Calculated properties

Crystal, Space group, Case, Method, Remark, Top optical phonon [cm-1]
CaYPd2, P4/mmm, -, SG4, without LO-TO splitting, 215
Zr6NiGa2, P-62m, at 4 GPa, PET-MAD-S 1.6 (machine-learned potential), without LO-TO splitting, 224
MoPd3, Pmmn, -, SevenNet-0 (machine-learned potential), without LO-TO splitting, 190
RbPBr6, C2/m, -, HSE06, without LO-TO splitting, 377